Ge3N4 [P31c], +2% biaxial strain in the (10-10) plane, other dimensions held; PET-OMAD-S (machine-learned potential); E_strain 12.16 meV atom⁻¹; mean biaxial stress (tension positive) 7.655 GPa
In2TeSe, sheet, -1% biaxial strain in its plane; DFT (PBE); E_strain 1.434 meV atom⁻¹; average in-plane stress σ2D (+ tensile, − compressive) -0.586 N/m